[r2SCAN+rVV10] Cr1 Se2 Tl1 (#166): volume = 23.1 Å³/atom